First-principles data

Crystal, Symmetry, System, Theory, Remark, Result
Mn3Si4, "I4/mmm, tetragonal", spins alternating (110) planes, MS-B86bl, -, DOS near EF (about ±0.4 eV) 0.607 states/eV per atom
AgAu6Nb, "C2/m, monoclinic", -3.6% uniaxial strain along [001], r²SCAN, -, maximum distance from Ag to its first-shell neighbors 2.951 Å; average strain perpendicular to the loading direction 1.616 %
Sc4Sb2Se9, Cm, -, PET-OMAD-S+D3(BJ) (machine-learned potential), -, B0 46 GPa
Tl2ZnF4, I4/mmm, -2% biaxial strain in the (001) plane, r²SCAN, -, calculated bandgap 3.89 eV
C6FI2N3O6, "C2, monoclinic", "+2% uniaxial strain along [001], other dimensions held", rVV10, -, calculated lowest direct bandgap 1.822 eV
F6GeK2Mn, "R-3, rhombohedral", +2% biaxial strain in the (0001) plane, r²SCAN, -, total magnetic moment per atom 0.50 Bohr magnetons per atom
AuPt3Zn4, "P4/mmm, tetragonal", -, BEEF-vdW, -, enthalpy of formation -0.45 eV atom⁻¹
Cs4Au2SbP, Amm2, -, GGA-PBEsol, without LO-TO splitting, highest phonon wavenumber at q = 0 (without LO–TO splitting) 307 1/cm
Pt3S4Se6Ti2, "P3m1, trigonal", at 2 GPa, r²SCAN+D3(BJ), -, lattice parameter a 3.592 Å; c 26.43 Å; mass density 7.212 g/cm³; ⟨dNN⟩ 2.464 Å; shortest Se–neighbor distance in the first coordination shell 2.474 Å; maximum distance from Se to its first-shell neighbors 2.580 Å
Ga2Mn2Si, "P-3m1, trigonal", no spin, DFT-LDA, doubtful: it includes the strain energy of another functional's geometry, energy relative to the FM-initialized state 68.37 meV per Mn atom
IrOSr6, "P-31m, trigonal", -0.8% uniaxial strain along [0001], LDA+SOC, -, "DOS near EF (about ±0.2 eV) 0.651 states/eV per atom; strain energy per atom 0.428 meV atom⁻¹; σ (uniaxial, tension positive) -0.483 GPa"
Co3Sc2Si, "P63/mmc, hexagonal", -, r²SCAN, doubtful: two programs disagree under PBEsol, DOS near EF (about ±0.4 eV) 0.928 states/eV per atom